Ba1 Cu1 F5 (space group C2/m)
functional: DFT (r2SCAN)
E_form: -2.8 eV per atom

Au2 Ba1 Si2 (space group Fddd)
functional: DFT (r2SCAN)
calculated band-gap energy: 0.0 eV

Ge3 Hf3 Ni1 (space group C2/m)
functional: DFT (r2SCAN)
Hf 5d projected DOS at the Fermi level (states/eV per Hf atom): 0.67
Ni 3d projected DOS at the Fermi level (states/eV per Ni atom): 0.48
Ge 4s projected DOS at the Fermi level (states/eV per Ge atom): 0.008
Ge 4p projected DOS at the Fermi level (states/eV per Ge atom): 0.098

C16H15BrN2OS2 (space group P-1)
functional: r2SCAN+rVV10
E_form: 0.0 eV per atom

Br1 H2 Pu1 (space group R-3m)
functional: r2SCAN+rVV10 shifted to the HSE06 gap
lowest photon energy with direct absorption coefficient α_dir ≥ 1 μm⁻¹: 3.22 eV
calculated absorption onset energy minus bandgap: 0.07 eV
lowest photon energy with direct absorption coefficient α_dir ≥ 10 μm⁻¹: 3.28 eV
optical absorption coefficient for vertical transitions at a wavelength of 589 nm: 0.00 per μm
ideal solar cell efficiency η (thickness L = 0.5 μm, direct absorption): 2.5 %

Gd4 In1 Ir1 (space group F-43m)
functional: DFT (r2SCAN)
net magnetic moment μ: 0.6 μB per atom

Sr2ScBi2 (space group Ibam)
functional: r2SCAN+rVV10
size of the Sc NMR quadrupolar coupling CQ: 16.8 MHz
highest-frequency Sc NQR line: 3.45 MHz
principal component of the electric field gradient at the bismuth site: 19.7 ×10²¹ V/m²
bismuth electric field gradient (EFG) asymmetry parameter: 0.17
size of the Bi NMR quadrupolar coupling CQ: 201 MHz
highest-frequency Bi NQR line: 33.4 MHz

Bi2 Cr1 Se6 Tl3 (space group C2/m)
functional: r2SCAN+rVV10
number of electrons in occupied 3d states per Cr atom: 4.7
occupied Cr 3d band center relative to the valence band maximum: -2.40 eV
number of electrons in occupied 4p states per Se atom: 4.6
occupied Se 4p band center relative to the valence band maximum: -2.73 eV

Ag1 C2 La1 O6 (space group C2/c)
functional: r2SCAN + spin-orbit coupling
VB spin splitting: 0.00 meV
valence-band spin-splitting constant: 0.00 eV Å
conduction-band spin splitting Δc: 0.00 meV
linear spin-splitting coefficient of the conduction band: 0.00 eV Å

F6 Hf1 Hg3 Se2 (space group P-3m1)
functional: DFT (r2SCAN)
number of electrons in occupied 5d states per Hg atom: 9.9
occupied Hg 5d band center relative to the valence band maximum: -4.66 eV
number of electrons in occupied 5d states per Hf atom: 1.4
occupied Hf 5d band center relative to the valence band maximum: -3.31 eV
number of electrons in occupied 4p states per Se atom: 4.6
occupied Se 4p band center relative to the valence band maximum: -1.13 eV

La1 Pd1 Y1 Zn1 (space group Amm2)
functional: DFT (r2SCAN)
width of the hyperbolic frequency range: 0.00 eV
mean imaginary part of the interband dielectric function from 800 to 2500 nm: 40

titanium monofluoride (TiF) (space group P3m1)
functional: r2SCAN+U+rVV10
reflection dip wavelength λ_dip: 540 nm
R at the reflectance dip: 28 %

Au2 Ba1 In1 Se4 (space group I222)
functional: r2SCAN+rVV10
nearest-neighbour bond length d(Au–Se): 2.50 Å
nearest-neighbour bond length d(In–Se): 2.59 Å
nearest-neighbour bond length d(Ba–Se): 3.32 Å

Y2AuAl6Si4 (space group R-3m)
functional: DFT (r2SCAN)
absorptive part of the interband relative permittivity at 3 eV: 16
absorptive part of the interband relative permittivity at 5 eV: 10

Bi2 Cu1 Mn1 O6 (space group C2)
functional: r2SCAN+U
conduction-band density-of-states effective mass: 2.3 m_e
conduction-band effective DOS at room temperature: 8.6e+19 cm⁻³
gap to the next-higher conduction band in the same spin channel: 1.49 eV
opposite-spin CB edge relative to the overall CB minimum: 0.26 eV
effective mass of holes: 1.3 m_e
mh* (DOS): 3.2 m_e

O6 Pu1 Rb5 (space group C2/m)
functional: r2SCAN+U
modulus of the Pu atomic spin moment with SO coupling: 1.19 μB
total spin magnetic moment with spin-orbit coupling: 0.97 μB per formula unit

lanthanum fluoride selenide (LaSeF) (space group Pnma)
functional: r2SCAN+rVV10
volume: 25 Å3/atom

NaLi2LaCl6 (space group R3)
functional: r2SCAN shifted to the HSE06 gap
n∞: 1.67
ion-clamped dielectric constant: 2.79
index of refraction at 589 nm: 1.69
long-wavelength refractive-index anisotropy: 0.012
double refraction for 589 nm light: 0.013
Abbe's number: 49

Co1 Ir9 V2 (space group P4/mmm)
functional: DFT (r2SCAN)
maximum sphere-projected spin moment: 2.12 μB

Ba1 H3 Na1 Pt1 (space group P63/mmc)
functional: DFT (r2SCAN)
me* (∥ ab): 0.56 m_e
effective electron mass in the c direction: 0.26 m_e

Mg2NiP (space group Amm2)
functional: DFT (r2SCAN)
absorptive part of the interband relative permittivity at 3 eV: 11
absorptive part of the interband relative permittivity at 5 eV: 5.8

ZrNbRu2 (space group P4/mmm)
functional: DFT (r2SCAN)
number of electrons in occupied 4d states per Zr atom: 2.9
normalized first moment of the occupied Zr 4d projected density of states about EF: -3.26 eV
number of electrons in occupied 4d states per Nb atom: 4.0
normalized first moment of the occupied Nb 4d projected density of states about EF: -3.48 eV
number of electrons in occupied 4d states per Ru atom: 7.3
normalized first moment of the occupied Ru 4d projected density of states about EF: -3.30 eV

Ge1 O6 Se1 Sr1 (space group P-31c)
functional: DFT (r2SCAN)
G: 62.1 GPa
Young's modulus of elasticity: 159 GPa
Poisson's ratio ν: 0.28
density: 4.91 g/cm^3
bulk modulus (K): 113 GPa
Ranganathan–Ostoja-Starzewski anisotropy index: 1.3

La2 N1 P1 (space group P2/c)
functional: DFT (r2SCAN)
elastic constant C44: 35.0 GPa
elastic constant C55: 42.5 GPa
elastic constant C66: 19.5 GPa
elastic constant C15: -6.8 GPa
elastic constant C25: 1.4 GPa
elastic constant C35: 3.3 GPa

Ca13Y6F43 (space group R3)
functional: r2SCAN shifted to the HSE06 gap
n∞: 1.59
ion-clamped dielectric constant: 2.53
index of refraction at 589 nm: 1.68
long-wavelength refractive-index anisotropy: 0.041
double refraction for 589 nm light: 0.078
lowest photon energy with direct absorption coefficient α_dir ≥ 1 μm⁻¹: 2.42 eV

C14H10N4 (space group P-1)
functional: r2SCAN+rVV10
average Bader volume of C: 10.1 Å^3
average Bader volume of H: 5.9 Å^3
average Bader volume of N: 14.2 Å^3

Se4 Y3 (space group C2/m)
functional: r2SCAN+rVV10
resistivity–mean free path product along the worst axis: 243 ×10⁻¹⁶ Ω m²

Ga8 In3 Zn3 (space group Immm)
functional: DFT (r2SCAN)
number of electrons in occupied 3d states per Zn atom: 9.9
normalized first moment of the occupied Zn 3d projected density of states about EF: -7.88 eV
number of electrons in occupied 5s states per In atom: 1.3
normalized first moment of the occupied In 5s projected density of states about EF: -4.32 eV
number of electrons in occupied 5p states per In atom: 1.7
normalized first moment of the occupied In 5p projected density of states about EF: -4.20 eV

Ba3 Se7 Th1 (space group Imm2)
functional: r2SCAN+rVV10 shifted to the HSE06 gap
n∞: 2.44
ion-clamped dielectric constant: 5.96
index of refraction at 589 nm: 2.68
long-wavelength refractive-index anisotropy: 0.110
double refraction for 589 nm light: 0.080
lowest photon energy with direct absorption coefficient α_dir ≥ 1 μm⁻¹: 2.15 eV

Ag2 Ba1 O3 (space group Pmmn)
functional: DFT (r2SCAN)
ε′(633 nm): 1.9
Im(ε) at 633 nm: 1.4

cubic Mg3B7O13Br boracite
functional: DFT (r2SCAN)
conduction-band density-of-states effective mass: 0.57 m_e
conduction-band effective DOS at room temperature: 1.1e+19 cm⁻³
splitting between the lowest and second-lowest conduction bands: 0.98 eV
effective mass of holes: 14 m_e
mh* (DOS): 22 m_e
effective density of states in the valence band at room temperature: 2.6e+21 cm⁻³

Ba5 In4 Sr4 (space group Cm)
functional: DFT (r2SCAN)
nearest-neighbour bond length d(Sr–In): 3.37 Å
nearest-neighbour bond length d(Ba–In): 3.57 Å